Computed values

BaIrNiAu [R3m, #160] by DFT (LDA) => density of states within about 0.2 eV of the Fermi level 0.596 states/eV per atom, mean Fermi velocity 3.289 10⁵ m/s
TiCr5 [C2/m], -2.4% biaxial strain in the (010) plane by r²SCAN+rVV10 => density of states within about 0.2 eV of the Fermi level 0.631 states/eV per atom
Sr2YS3 [P-3m1] by DFT-PBEsol => density of states within about 0.2 eV of the Fermi level 0.236 states/eV per atom, shear modulus (Hill average) 43.34 GPa, Young's modulus (Hill average) 107.2 GPa, elastic constant C11 121.2 GPa, elastic constant C12 33.30 GPa, elastic constant C13 46.82 GPa
Sr2CuIn3 [Cm], on the lattice of Sr2AuIn3 by DFT (LDA) => density of states within about 0.2 eV of the Fermi level 0.558 states/eV per atom
barium disilicide [P6/mmm, #191], under uniaxial strain of -0.5% in the [11-20] direction by PBEsol+SOC => density of states within about 0.2 eV of the Fermi level 0.601 states/eV per atom, mean Fermi velocity 5.592 10⁵ m/s
Mg5Cu [P-62m] by vdW-DF3-opt1 => density of states within about 0.2 eV of the Fermi level 0.283 states/eV per atom
SrPd2Sn2 [C2/m, #12] by DFT-r2SCAN => density of states within about 0.2 eV of the Fermi level 0.430 states/eV per atom, Drude plasma energy (mean over directions) 4.937 eV, resistivity times mean free path, ρλ (mean over directions) 15.78 10⁻¹⁶ Ω m²
MgIr2Sn2 [P-3m1, #164] by LDA (VWN) => density of states within about 0.2 eV of the Fermi level 0.410 states/eV per atom
V5Pd [Cmmm, #65] by MS-PBEl => density of states within about 0.2 eV of the Fermi level 0.914 states/eV per atom
ScZr2Al [I-4m2, #119] by DFT-PBEsol => density of states within about 0.2 eV of the Fermi level 0.743 states/eV per atom, mean Fermi velocity 2.567 10⁵ m/s, shear modulus (Hill average) 50.75 GPa, Young's modulus (Hill average) 128.4 GPa, elastic constant C11 138.4 GPa, elastic constant C12 81.47 GPa
cobalt monosilicide [Pnma, #62], +1.2% equibiaxial strain in (001) by SCAN => density of states within about 0.2 eV of the Fermi level 0.550 states/eV per atom
BaCaMg [I4mm, #107] by DFT-r2SCAN => density of states within about 0.2 eV of the Fermi level 1.045 states/eV per atom, mean Fermi velocity 3.404 10⁵ m/s, Drude plasma energy (mean over directions) 3.138 eV, Drude plasma energy (in the basal plane) 3.170 eV, Drude plasma energy (along c) 3.074 eV, resistivity times mean free path, ρλ (mean over directions) 21.75 10⁻¹⁶ Ω m²
Ni3Sb [I4/mmm, #139] by r²SCAN+rVV10 => density of states within about 0.2 eV of the Fermi level 0.715 states/eV per atom, mean Fermi velocity 4.110 10⁵ m/s
Mg2Y2LuIn [P-3m1, #164] by DFT-HSE06 => density of states within about 0.2 eV of the Fermi level 0.562 states/eV per atom
CaCu4As2 [R-3m] by HISS => density of states within about 0.2 eV of the Fermi level 0.088 states/eV per atom
In5Ni [P4/mmm, #123], at the lattice parameters of Mg5Ni by TPSS => density of states within about 0.2 eV of the Fermi level 0.401 states/eV per atom
BaCdAu2Zn [F222] by HISS => density of states within about 0.2 eV of the Fermi level 0.365 states/eV per atom
Nb6PdGa [Pm-3, #200] by DFT-PBEsol => density of states within about 0.2 eV of the Fermi level 1.498 states/eV per atom, shear modulus (Hill average) 68.78 GPa, Young's modulus (Hill average) 184.0 GPa, elastic constant C11 322.0 GPa, elastic constant C12 122.8 GPa, elastic constant C44 53.46 GPa
HfZr2 [P6/mmm] by r²SCAN+SOC => density of states within about 0.2 eV of the Fermi level 0.715 states/eV per atom
Gd2Ni2GeSi [P-6m2] by r²SCAN+SOC => density of states within about 0.2 eV of the Fermi level 0.782 states/eV per atom, largest spin moment on one atom 6.813 μB, largest orbital moment on one atom, in size 0.020 μB
Cd2SnPbGe2P2As2 [P1, #1] by r²SCAN-L => density of states within about 0.2 eV of the Fermi level 0.069 states/eV per atom
Rb2AgAuTe2 [P-6m2], on the lattice of K2AgAuTe2 by DFT-PBEsol => density of states within about 0.2 eV of the Fermi level 0.028 states/eV per atom
Hf2TiSe4Te2 [P3m1, #156] by DFT-PBEsol => density of states within about 0.2 eV of the Fermi level 0.263 states/eV per atom
NbPt3 [P4/mmm, #123] by DFT (LDA) => density of states within about 0.2 eV of the Fermi level 0.742 states/eV per atom, mean Fermi velocity 5.922 10⁵ m/s
Co2ZnSn [Fm-3m, #225], +2.4% equibiaxial strain in (110) by DFT-HSE06 => density of states within about 0.2 eV of the Fermi level 0.476 states/eV per atom, spin polarisation near the Fermi level -60.38 %, largest spin moment on one atom 1.838 μB
AlPt2In [Cmcm], on the lattice of MgPt2In by DFT-HSE06 => density of states within about 0.2 eV of the Fermi level 0.308 states/eV per atom
ordered Zr0.5Ti0.5Se2 [P2/m, #10], -3% equibiaxial strain in (100) by r²SCAN+D3(BJ) => density of states within about 0.2 eV of the Fermi level 0.164 states/eV per atom, energy relative to the unstrained cell 19.14 meV/atom, mean in-plane stress, positive in tension -4.432 GPa
AgAl3 [Pmmm, #47] by DFT (LDA) => density of states within about 0.2 eV of the Fermi level 0.321 states/eV per atom
Mo2MnS2Se4 [P3m1] by DFT-r2SCAN (remark: not the ground state) => density of states within about 0.2 eV of the Fermi level 0.192 states/eV per atom, spin polarisation near the Fermi level 87.85 %, largest spin moment on one atom 3.332 μB
Ca2PdCu [Fm-3m, #225] by DFT-PBEsol => density of states within about 0.2 eV of the Fermi level 0.479 states/eV per atom, mean Fermi velocity 6.531 10⁵ m/s, shear modulus (Hill average) 25.03 GPa, Young's modulus (Hill average) 64.81 GPa, elastic constant C11 80.76 GPa, elastic constant C12 38.60 GPa
Lu4Ir2AgAuC2 [I4/mmm, #139] by HISS => density of states within about 0.2 eV of the Fermi level 0.202 states/eV per atom
NbCu2 [I4/mmm, #139], at the lattice parameters of NbNi2 by DFT-r2SCAN => density of states within about 0.2 eV of the Fermi level 0.636 states/eV per atom, mean Fermi velocity 3.835 10⁵ m/s